{"compound": "gaseous SiF4(thf)", "system": "name: tetrafluoro(tetrahydrofuran)silicon", "method": "ωB97M-V//ωB97X-D3(BJ)", "negative of the cation's reorganisation energy from the neutral geometry (cation fragments into a loose complex) [eV]": -1.43}
{"compound": "gaseous MoOBr4", "system": "name: tetrabromooxomolybdenum", "method": "ωB97M-V//ωB97X-D3(BJ)", "energy of the optimised, rearranged cation relative to the vertically ionised molecule [eV]": -0.86, "negative-ion energy change on relaxing from the neutral's geometry [eV]": -0.22}
{"compound": "gaseous NiCl2(py)", "system": "name: dichloro(pyridine)nickel", "method": "ωB97M-V//ωB97X-D3(BJ)", "remark": "a ground state's spin is unsure; spin-contaminated", "energy change of the cation on relaxation from the neutral geometry [eV]": -0.39}
{"compound": "gaseous Ru(NH3)", "system": "name: ammineruthenium", "method": "ωB97M-V//ωB97X-D3(BJ)", "remark": "a ground state's spin is unsure", "energy change of the cation on relaxation from the neutral geometry [eV]": -0.14, "anion total energy change from the neutral's equilibrium geometry to its own (a weakly bound complex of fragments) [eV]": -0.24}
{"compound": "gaseous Fe(OH)", "system": "name: hydroxoiron", "method": "ωB97M-V//ωB97X-D3(BJ)", "remark": "a ground state's spin is unsure", "energy change of the cation on relaxation from the neutral geometry [eV]": -0.11, "negative-ion energy change on relaxing from the neutral's geometry [eV]": -0.08}
{"compound": "gaseous SnH2(OH)", "system": "name: dihydrido(hydroxo)tin", "method": "ωB97M-V//ωB97X-D3(BJ)", "energy change of the cation on relaxation from the neutral geometry [eV]": -0.98, "negative-ion energy change on relaxing from the neutral's geometry [eV]": -0.64}
{"compound": "gaseous P(SiH3)", "system": "name: (silyl)phosphorus", "method": "ωB97M-V//ωB97X-D3(BJ)", "energy of the optimised, rearranged cation relative to the vertically ionised molecule [eV]": -1.58, "negative-ion energy change on relaxing from the neutral's geometry [eV]": -0.15}
{"compound": "gaseous SbO", "system": "name: antimony monoxide", "method": "ωB97M-V//ωB97X-D3(BJ)", "energy change of the cation on relaxation from the neutral geometry [eV]": -0.06, "negative-ion energy change on relaxing from the neutral's geometry [eV]": -0.08}
{"compound": "gaseous Sn(dmamp)", "system": "name: (1-dimethylamino-2-methyl-2-propoxo)tin", "method": "ωB97M-V//ωB97X-D3(BJ)", "energy change of the cation on relaxation from the neutral geometry [eV]": -0.16}
{"compound": "gaseous SiH3(OCH2CF3)", "system": "name: (2,2,2-trifluoroethoxy)silane", "method": "ωB97M-V//ωB97X-D3(BJ)", "negative of the cation's reorganisation energy from the neutral geometry (cation fragments into a loose complex) [eV]": -0.55}
{"compound": "gaseous TaS", "system": "name: tantalum monosulfide", "method": "ωB97M-V//ωB97X-D3(BJ)", "remark": "a ground state's spin is unsure", "energy change of the cation on relaxation from the neutral geometry [eV]": -0.02}
{"compound": "gaseous Zr(NH2)(NMe2)2", "system": "name: amidobis(dimethylamido)zirconium", "method": "ωB97M-V//ωB97X-D3(BJ)", "energy change of the cation on relaxation from the neutral geometry [eV]": -0.13}
{"compound": "gaseous MoHCl2", "system": "name: dichlorohydridomolybdenum", "method": "ωB97M-V//ωB97X-D3(BJ)", "energy change of the cation on relaxation from the neutral geometry [eV]": -0.25, "negative-ion energy change on relaxing from the neutral's geometry [eV]": -0.64}
{"compound": "gaseous TaF5(py)", "system": "name: pentafluoro(pyridine)tantalum", "method": "ωB97M-V//ωB97X-D3(BJ)", "energy change of the cation on relaxation from the neutral geometry [eV]": -0.35, "negative-ion energy change on relaxing from the neutral's geometry [eV]": -0.51}
{"compound": "gaseous MoCl(NH2)", "system": "name: amidochloromolybdenum", "method": "ωB97M-V//ωB97X-D3(BJ)", "energy change of the cation on relaxation from the neutral geometry [eV]": -0.36}
{"compound": "gaseous HfH(iPr)3", "system": "name: hydridotriisopropylhafnium", "method": "ωB97M-V//ωB97X-D3(BJ)", "energy of the optimised, rearranged cation relative to the vertically ionised molecule [eV]": -1.08}